HSE06 predicts that Si on Ga's site next to a vacancy of In in InGaZnO4 (space group P2/m) (Ga and Zn ordered in rows, charge -1, spin 1/2, on the In site with 6 O at a mean 2.19 Å, about C1 symmetry, nucleus: In with 6 O at 2.13 to 2.23 Å, 5.1 Å from the atom with the most spin) (remark: the isotropic part lacks core polarization) has a smallest-magnitude principal value of the ¹¹⁵In hyperfine tensor of -5.87 MHz, an indium-115 hyperfine tensor eigenvalue with the second-largest absolute value of -6.44 MHz and a ¹¹⁵In hyperfine A-tensor eigenvalue with the largest absolute value of -6.57 MHz.